Calculations on V2Ti2Si4As3P in I4mm with MS1 yield a DOS within ~0.4 eV of E_F of 0.339 states/eV per atom.
With rVV10, we obtain for Sn2VHfS8 in P3m1 (magnetic moments reversed on every other (10-10) plane) a DOS within ~0.4 eV of E_F of 0.280 states/eV per atom, a maximum local spin moment of 0.942 μ_B and a ΔE with respect to the FM-initialized state of 56.03 meV per V atom.
Calculations on NbSeS in P-3m1 (P-3m1 chemical order, 25% hetero-pairs) with rSCAN yield a DOS within ~0.4 eV of E_F of 0.537 states/eV per atom.
With WC, we obtain for Al8AgNi6Ir in Cmmm a DOS within ~0.4 eV of E_F of 0.397 states/eV per atom.